First-principles data

Task: estimate the LAK on r2SCAN geometries result for a Ga atom (neighbours O at 1.83 and 1.89 Å; H at 1.56 Å; nearest metal Zn at 2.54 Å; 1.56 Å from the defect) with the most spin in its sphere at an O vacancy with one H 2.5 Å away (charge 0; as H on metal; the missing O was bonded to 1 Ga and 2 Zn; the metals nearest to the vacant site are Ga at 1.6 Å, Zn at 1.7 Å, Zn at 2.3 Å, Ga at 3.2 Å and Ga at 3.4 Å) in amorphous oxide of Ga and Zn in the atomic ratio 1:1 (remark: not checked against measurements; a learned potential made the glass; the isotropic part lacks core polarization; this form is never the stable one in HSE06).
Answer: isotropic average Tr(A)/3 of the ⁶⁹Ga hyperfine tensor 687 MHz, principal value of A(⁶⁹Ga) with the smallest magnitude 604 MHz, ⁶⁹Ga hyperfine principal value (intermediate in magnitude) 609 MHz and largest-magnitude principal value of the ⁶⁹Ga hyperfine tensor 847 MHz

Task: estimate the HSE06 on r2SCAN geometries result for a Ga atom (neighbours O at 1.83, 1.83 and 1.84 Å; nearest metal Zn at 2.91 Å; 1.91 Å from the defect) at an O vacancy (charge +1; the missing O was bonded to 3 Ga and 1 Zn; nearest metals Ga at 1.7 Å, Ga at 1.9 Å, Ga at 2.3 Å, Zn at 2.4 Å and Ga at 3.1 Å) in amorphous oxide of Ga and Zn in the atomic ratio 1:2 (remark: not checked against measurements; a learned potential made the glass; this method's Ga and In couplings were 30 to 70% too small in two measured radicals; the isotropic part lacks core polarization; this form is never the stable one in HSE06).
Answer: isotropic average Tr(A)/3 of the ⁶⁹Ga hyperfine tensor 398 MHz, principal value of A(⁶⁹Ga) with the smallest magnitude 357 MHz, ⁶⁹Ga hyperfine principal value (intermediate in magnitude) 357 MHz and largest-magnitude principal value of the ⁶⁹Ga hyperfine tensor 481 MHz

Q: What does r²SCAN give for a Ga atom (neighbours O at 1.81, 1.83, 1.86 and 1.94 Å; nearest metal Zn at 3.17 Å; 5.26 Å from the defect) at an O vacancy holding one H (charge 0; as H on metal; the missing O was bonded to 1 Ga and 3 Zn; nearest metals Zn at 1.8 Å, Zn at 2.0 Å, Ga at 2.2 Å, Zn at 2.5 Å and Zn at 3.2 Å) in amorphous indium gallium zinc oxide with an atomic ratio of In:Ga:Zn = 1:3:6 (remark: not checked against measurements; a learned potential made the glass; this method's Ga and In couplings were 30 to 70% too small in two measured radicals; the isotropic part lacks core polarization; this form is never the stable one in HSE06)?
A: The isotropic average Tr(A)/3 of the ⁶⁹Ga hyperfine tensor is 157 MHz, the principal value of A(⁶⁹Ga) with the smallest magnitude is 150 MHz, the ⁶⁹Ga hyperfine principal value (intermediate in magnitude) is 150 MHz and the largest-magnitude principal value of the ⁶⁹Ga hyperfine tensor is 172 MHz.

Q: What does LAK on r2SCAN geometries give for a Ga atom (neighbours O at 1.86, 1.89 and 1.92 Å; nearest metal Ga at 2.82 Å; 3.09 Å from the defect) with the most spin in its sphere at an O vacancy holding one H (charge 0; as H on metal; the missing O was bonded to 3 Ga; nearest metals Ga at 1.8 Å, Ga at 2.3 Å, Ga at 2.8 Å, Ga at 3.1 Å and Ga at 3.6 Å) in Ga<sub>2</sub>O<sub>3</sub> in the amorphous state (remark: not checked against measurements; a learned potential made the glass; the isotropic part lacks core polarization; this form is never the stable one in HSE06)?
A: The isotropic average Tr(A)/3 of the ⁶⁹Ga hyperfine tensor is 3904 MHz, the principal value of A(⁶⁹Ga) with the smallest magnitude is 3826 MHz, the ⁶⁹Ga hyperfine principal value (intermediate in magnitude) is 3828 MHz and the largest-magnitude principal value of the ⁶⁹Ga hyperfine tensor is 4058 MHz.